An interstitial fluorine atom neighboring a substitutional silicon impurity in diamond-cubic Ge (+1 charge state, lattice parameters fixed at experimental values) was studied in r2SCAN (remark: such values missed their lab check; one k-point can split like atoms by about 0.3 eV), where its initial-state Ge 2p BE shift vs. the perfect crystal (avg. of 2 atoms, 2.6 Å from defect center) equals 0.08 eV, its Ge 2p initial-state CLS (binding-energy scale, perfect-crystal reference) of one atom at a distance of 2.7 Å from the defect centre equals 0.09 eV, its Ge 2p initial-state CLS (binding-energy scale, perfect-crystal reference) of one atom at a distance of 2.8 Å from the defect centre equals 1.06 eV, its initial-state Ge 2p BE shift vs. the perfect crystal (avg. of 3 atoms, 3.9 Å from defect center) equals 0.24 eV, its initial-state Ge 2p BE shift vs. the perfect crystal (avg. of 4 atoms, 4.0 Å from defect center) equals 0.26 eV and its initial-state Ge 2p BE shift vs. the perfect crystal (avg. of 3 atoms, 4.4 Å from defect center) equals 0.13 eV. A vacancy on the oxygen sublattice neighboring a nitrogen dopant on an oxygen site in argutite (GeO2) (net charge -1 e) was studied in r2SCAN (remark: such values missed their lab check), where its Ge 2p initial-state CLS (binding-energy scale, perfect-crystal reference) of one atom at a distance of 1.5 Å from the defect centre equals -0.50 eV, its O 1s initial-state CLS (binding-energy scale, perfect-crystal reference) of one atom at a distance of 2.2 Å from the defect centre equals -0.46 eV, its Ge 2p initial-state CLS (binding-energy scale, perfect-crystal reference) of one atom at a distance of 2.2 Å from the defect centre equals -0.47 eV, its Ge 2p initial-state CLS (binding-energy scale, perfect-crystal reference) of one atom at a distance of 2.4 Å from the defect centre equals -0.69 eV, its O 1s initial-state CLS (binding-energy scale, perfect-crystal reference) of one atom at a distance of 2.4 Å from the defect centre equals -0.19 eV and its O 1s initial-state CLS (binding-energy scale, perfect-crystal reference) of one atom at a distance of 2.5 Å from the defect centre equals -0.47 eV. A nitrogen dopant on a silicon site in zinc blende SiGe (ordered alloy, charge state -1) was studied in r2SCAN (remark: such values missed their lab check; metastable, as the same atoms form a lower defect; one k-point can split like atoms by about 0.3 eV), where its initial-state Ge 2p BE shift vs. the perfect crystal (avg. of 2 atoms, 1.9 Å from defect center) equals 0.29 eV, its Ge 2p initial-state CLS (binding-energy scale, perfect-crystal reference) of one atom at a distance of 2.0 Å from the defect centre equals 0.29 eV, its Ge 2p initial-state CLS (binding-energy scale, perfect-crystal reference) of one atom at a distance of 3.1 Å from the defect centre equals -1.07 eV and its initial-state Ge 2p BE shift vs. the perfect crystal (avg. of 2 atoms, 3.9 Å from defect center) equals -0.25 eV.